DFT results

[DFT-r2SCAN] monoclinic Y2PtGa3 (Cm, monoclinic): E_form = -0.98 eV atom⁻¹